{"formula": "PbCl2-type barium chlorobromide", "xc": "r2SCAN+rVV10", "energy spacing of the two uppermost valence bands [eV]": 0.02}
{"formula": "C4H8Cl3NO", "sg": "Cc, no. 9", "xc": "r2SCAN+rVV10", "energy spacing of the two uppermost valence bands [eV]": 0.00}
{"formula": "Sr5As3H", "sg": "P63/mcm, no. 193", "xc": "r2SCAN+rVV10", "energy spacing of the two uppermost valence bands [eV]": 1.06}
{"formula": "Cs2SeS4", "sg": "C2/m, no. 12", "xc": "r2SCAN+rVV10", "energy spacing of the two uppermost valence bands [eV]": 0.31}
{"formula": "Na3Sc2AlO6", "sg": "C2/m, no. 12", "xc": "r²SCAN", "energy spacing of the two uppermost valence bands [eV]": 0.00}
{"formula": "CsTlHfF6", "sg": "P312, no. 149", "xc": "r²SCAN", "energy spacing of the two uppermost valence bands [eV]": 1.37}
{"formula": "Tl2SeBr2Cl4", "sg": "I4/mmm, no. 139", "xc": "r2SCAN+rVV10", "energy spacing of the two uppermost valence bands [eV]": 0.09}
{"formula": "RbLiTiSe3", "sg": "C2/c, no. 15", "xc": "r2SCAN+rVV10", "energy spacing of the two uppermost valence bands [eV]": 0.32}
{"formula": "TiGe2O6", "sg": "C2/c, no. 15", "xc": "r²SCAN", "energy spacing of the two uppermost valence bands [eV]": 0.07}
{"formula": "KPb2Br5", "sg": "I4/mcm", "xc": "r2SCAN+rVV10", "energy spacing of the two uppermost valence bands [eV]": 0.00}
{"formula": "strontium cyanate", "sg": "R3c, no. 161", "xc": "r²SCAN", "energy spacing of the two uppermost valence bands [eV]": 0.00}
{"formula": "KNaCdTe2", "sg": "I-4m2, no. 119", "xc": "r2SCAN+rVV10", "energy spacing of the two uppermost valence bands [eV]": 0.24}
{"formula": "BiAuO3", "sg": "Pbcm, no. 57", "xc": "r²SCAN", "energy spacing of the two uppermost valence bands [eV]": 0.71}
{"formula": "Tl2SeBr6", "sg": "I4/m, no. 87", "xc": "r2SCAN+rVV10", "energy spacing of the two uppermost valence bands [eV]": 0.09}
{"formula": "potassium tetrahydridoborate", "sg": "P42/nmc, no. 137", "xc": "r²SCAN", "energy spacing of the two uppermost valence bands [eV]": 0.00}
{"formula": "barium tetrahydroaluminate", "sg": "R-3m, no. 166", "xc": "r²SCAN", "energy spacing of the two uppermost valence bands [eV]": 0.61}